DFT results

Q: What does DFT (r2SCAN) give for Hf2Pd in I4/mmm (+1% biaxial strain in the (001) plane)?
A: The ρλ figure of merit for basal-plane transport is 11.99 10⁻¹⁶ Ω m², the ρλ figure of merit for c-axis transport is 13.07 10⁻¹⁶ Ω m², the ΔE vs. the undeformed cell is 2.288 meV per atom and the average in-plane stress (σ_xx + σ_yy)/2 (tensile > 0) is 1.904 GPa.

Task: estimate the DFT (r2SCAN) result for tetragonal yttrium dicarbide in I4/mmm.
Answer: ρλ figure of merit for basal-plane transport 12.50 10⁻¹⁶ Ω m² and ρλ figure of merit for c-axis transport 8.231 10⁻¹⁶ Ω m²

Q: What does DFT-PBEsol give for hexagonal TaW₂C₃ in P6̄m2?
A: The ρλ figure of merit for basal-plane transport is 10.65 10⁻¹⁶ Ω m², the ρλ figure of merit for c-axis transport is 34.08 10⁻¹⁶ Ω m², the Poisson's ratio (Voigt–Reuss–Hill average) is 0.236, the polycrystalline longitudinal sound velocity is 6.715 km/s, the transverse sound velocity v_t of the polycrystalline aggregate is 3.946 km/s and the Debye temperature (elastic) is 592.8 K.

Q: What does DFT-PBEsol give for body-centered tetragonal indium (at 0.5 GPa)?
A: The ρλ figure of merit for basal-plane transport is 6.625 10⁻¹⁶ Ω m² and the ρλ figure of merit for c-axis transport is 7.459 10⁻¹⁶ Ω m².

Task: estimate the DFT-PBEsol result for tetragonal NiCoGe₂ in P4/mmm (on the lattice of CoNiSi2).
Answer: ρλ figure of merit for basal-plane transport 7.426 10⁻¹⁶ Ω m² and ρλ figure of merit for c-axis transport 8.950 10⁻¹⁶ Ω m²

Q: What does RPBE give for fcc copper (-1.6% biaxial strain in the (001) plane)?
A: The ρλ figure of merit for basal-plane transport is 6.935 10⁻¹⁶ Ω m², the ρλ figure of merit for c-axis transport is 6.782 10⁻¹⁶ Ω m², the ΔE vs. the undeformed cell is 2.109 meV per atom and the average in-plane stress (σ_xx + σ_yy)/2 (tensile > 0) is -2.229 GPa.

Q: What does DFT (r2SCAN) give for CsCl-type cobalt aluminide (+2.25% biaxial strain in the (111) plane, other dimensions held)?
A: The ρλ figure of merit for basal-plane transport is 19.99 10⁻¹⁶ Ω m², the ρλ figure of merit for c-axis transport is 21.01 10⁻¹⁶ Ω m², the ΔE vs. the undeformed cell is 16.89 meV per atom and the average in-plane stress (σ_xx + σ_yy)/2 (tensile > 0) is 10.14 GPa.

Task: estimate the DFT (r2SCAN) result for ZrWN in P3m1.
Answer: ρλ figure of merit for basal-plane transport 13.65 10⁻¹⁶ Ω m² and ρλ figure of merit for c-axis transport 12.11 10⁻¹⁶ Ω m²

Task: estimate the DFT-PBEsol result for HfWMoC3 in P3m1.
Answer: ρλ figure of merit for basal-plane transport 8.571 10⁻¹⁶ Ω m², ρλ figure of merit for c-axis transport 9.523 10⁻¹⁶ Ω m², Poisson's ratio (Voigt–Reuss–Hill average) 0.283, polycrystalline longitudinal sound velocity 6.601 km/s, transverse sound velocity v_t of the polycrystalline aggregate 3.630 km/s and Debye temperature (elastic) 545.5 K

Task: estimate the DFT-PBEsol result for tetragonal TiH₂ (titanium hydride) in I4/mmm (on the lattice of ZrH2).
Answer: ρλ figure of merit for basal-plane transport 21.28 10⁻¹⁶ Ω m² and ρλ figure of merit for c-axis transport 18.65 10⁻¹⁶ Ω m²

Task: estimate the DFT-PBEsol result for hexagonal PtTe in P6̄m2 (on the lattice of ZrTe).
Answer: ρλ figure of merit for basal-plane transport 10.87 10⁻¹⁶ Ω m² and ρλ figure of merit for c-axis transport 7.941 10⁻¹⁶ Ω m²

Q: What does DFT-PBEsol give for tetragonal VGeSi in I4mm (on the lattice of WGeSi)?
A: The ρλ figure of merit for basal-plane transport is 11.46 10⁻¹⁶ Ω m² and the ρλ figure of merit for c-axis transport is 14.94 10⁻¹⁶ Ω m².

Task: estimate the DFT-PBEsol result for NbC in P-6m2 (on the lattice of WC).
Answer: ρλ figure of merit for basal-plane transport 6.462 10⁻¹⁶ Ω m² and ρλ figure of merit for c-axis transport 6.749 10⁻¹⁶ Ω m²

Task: estimate the DFT-PBEsol result for tetragonal Ru₂AlTi in P4/mmm.
Answer: ρλ figure of merit for basal-plane transport 10.29 10⁻¹⁶ Ω m² and ρλ figure of merit for c-axis transport 8.790 10⁻¹⁶ Ω m²

Q: What does DFT-PBEsol give for tetragonal lanthanum dicarbide in I4/mmm (at 8 GPa)?
A: The ρλ figure of merit for basal-plane transport is 13.22 10⁻¹⁶ Ω m² and the ρλ figure of merit for c-axis transport is 9.278 10⁻¹⁶ Ω m².

Q: What does DFT-PBE give for CuAl in P4/mmm?
A: The ρλ figure of merit for basal-plane transport is 9.222 10⁻¹⁶ Ω m² and the ρλ figure of merit for c-axis transport is 6.457 10⁻¹⁶ Ω m².

Q: What does DFT (r2SCAN) give for hexagonal MoP (molybdenum phosphide) in P6̄m2?
A: The ρλ figure of merit for basal-plane transport is 13.02 10⁻¹⁶ Ω m² and the ρλ figure of merit for c-axis transport is 9.297 10⁻¹⁶ Ω m².

Task: estimate the DFT-PBEsol result for L12 Ir₃Zr in Pm3̄m (+3% biaxial strain in the (001) plane, other dimensions held).
Answer: ρλ figure of merit for basal-plane transport 8.310 10⁻¹⁶ Ω m², ρλ figure of merit for c-axis transport 7.505 10⁻¹⁶ Ω m², ΔE vs. the undeformed cell 52.27 meV per atom and average in-plane stress (σ_xx + σ_yy)/2 (tensile > 0) 17.01 GPa

Q: What does DFT-PBEsol give for tetragonal HfTaC₂ in P4/mmm (on the lattice of TaNbC2)?
A: The ρλ figure of merit for basal-plane transport is 9.638 10⁻¹⁶ Ω m² and the ρλ figure of merit for c-axis transport is 8.812 10⁻¹⁶ Ω m².

Task: estimate the DFT-PBEsol result for tetragonal MoWC in I4₁md.
Answer: ρλ figure of merit for basal-plane transport 11.21 10⁻¹⁶ Ω m², ρλ figure of merit for c-axis transport 11.73 10⁻¹⁶ Ω m², Poisson's ratio (Voigt–Reuss–Hill average) 0.249, polycrystalline longitudinal sound velocity 6.550 km/s, transverse sound velocity v_t of the polycrystalline aggregate 3.785 km/s and Debye temperature (elastic) 544.5 K

Q: What does DFT (r2SCAN) give for face-centered cubic iridium (+1.5% biaxial strain in the (001) plane)?
A: The ρλ figure of merit for basal-plane transport is 3.715 10⁻¹⁶ Ω m², the ρλ figure of merit for c-axis transport is 3.947 10⁻¹⁶ Ω m², the ΔE vs. the undeformed cell is 13.20 meV per atom and the average in-plane stress (σ_xx + σ_yy)/2 (tensile > 0) is 9.728 GPa.

Q: What does DFT (r2SCAN) give for hexagonal IrPt₃ in P6̄m2?
A: The ρλ figure of merit for basal-plane transport is 4.456 10⁻¹⁶ Ω m² and the ρλ figure of merit for c-axis transport is 6.420 10⁻¹⁶ Ω m².

Q: What does DFT-PBEsol give for fluorite-type LaH2 in Fm-3m (+2% biaxial strain in the (001) plane)?
A: The ρλ figure of merit for basal-plane transport is 17.49 10⁻¹⁶ Ω m², the ρλ figure of merit for c-axis transport is 15.97 10⁻¹⁶ Ω m², the ΔE vs. the undeformed cell is 2.764 meV per atom and the average in-plane stress (σ_xx + σ_yy)/2 (tensile > 0) is 1.578 GPa.

Task: estimate the DFT (r2SCAN) result for α-Ti in P63/mmc (-0.8% biaxial strain in the (0001) plane).
Answer: ρλ figure of merit for basal-plane transport 13.43 10⁻¹⁶ Ω m², ρλ figure of merit for c-axis transport 10.23 10⁻¹⁶ Ω m², ΔE vs. the undeformed cell 1.439 meV per atom and average in-plane stress (σ_xx + σ_yy)/2 (tensile > 0) -1.809 GPa

Q: What does DFT (r2SCAN) give for hcp Tc in P63/mmc?
A: The ρλ figure of merit for basal-plane transport is 5.621 10⁻¹⁶ Ω m² and the ρλ figure of merit for c-axis transport is 3.856 10⁻¹⁶ Ω m².

Task: estimate the DFT-PBEsol result for tetragonal Au₂Sc in I4/mmm.
Answer: ρλ figure of merit for basal-plane transport 15.44 10⁻¹⁶ Ω m² and ρλ figure of merit for c-axis transport 16.92 10⁻¹⁶ Ω m²

Task: estimate the DFT (r2SCAN) result for Hf2CuAl in P4/mmm (on the lattice of Ti2CuAl).
Answer: ρλ figure of merit for basal-plane transport 9.747 10⁻¹⁶ Ω m², Poisson's ratio (Voigt–Reuss–Hill average) 0.315, polycrystalline longitudinal sound velocity 5.187 km/s, transverse sound velocity v_t of the polycrystalline aggregate 2.698 km/s and Debye temperature (elastic) 364.5 K

Q: What does DFT (r2SCAN) give for trigonal TaHf₂C₃ in P3̄m1?
A: The ρλ figure of merit for basal-plane transport is 13.38 10⁻¹⁶ Ω m², the ρλ figure of merit for c-axis transport is 15.54 10⁻¹⁶ Ω m², the Poisson's ratio (Voigt–Reuss–Hill average) is 0.190, the polycrystalline longitudinal sound velocity is 6.524 km/s, the transverse sound velocity v_t of the polycrystalline aggregate is 4.036 km/s and the Debye temperature (elastic) is 579.2 K.

Task: estimate the DFT-PBEsol result for Pt2Si in I4/mmm (+1% biaxial strain in the (001) plane, other dimensions held).
Answer: ρλ figure of merit for basal-plane transport 16.99 10⁻¹⁶ Ω m², ρλ figure of merit for c-axis transport 6.188 10⁻¹⁶ Ω m², ΔE vs. the undeformed cell 5.168 meV per atom and average in-plane stress (σ_xx + σ_yy)/2 (tensile > 0) 5.218 GPa

Q: What does DFT (r2SCAN) give for L12 SnPt₃ (+2% biaxial strain in the (001) plane)?
A: The ρλ figure of merit for basal-plane transport is 37.50 10⁻¹⁶ Ω m², the ρλ figure of merit for c-axis transport is 28.23 10⁻¹⁶ Ω m², the ΔE vs. the undeformed cell is 9.088 meV per atom and the average in-plane stress (σ_xx + σ_yy)/2 (tensile > 0) is 4.278 GPa.

Task: estimate the DFT-PBEsol result for trigonal NbWHfC₃ in P3m1.
Answer: ρλ figure of merit for basal-plane transport 13.10 10⁻¹⁶ Ω m², ρλ figure of merit for c-axis transport 12.69 10⁻¹⁶ Ω m², Poisson's ratio (Voigt–Reuss–Hill average) 0.232, polycrystalline longitudinal sound velocity 6.954 km/s, transverse sound velocity v_t of the polycrystalline aggregate 4.106 km/s and Debye temperature (elastic) 607.6 K

Q: What does DFT (r2SCAN) give for L12 Pt3In in Pm-3m (-1% biaxial strain in the (001) plane)?
A: The ρλ figure of merit for basal-plane transport is 9.249 10⁻¹⁶ Ω m², the ρλ figure of merit for c-axis transport is 10.04 10⁻¹⁶ Ω m², the ΔE vs. the undeformed cell is 2.740 meV per atom and the average in-plane stress (σ_xx + σ_yy)/2 (tensile > 0) is -2.725 GPa.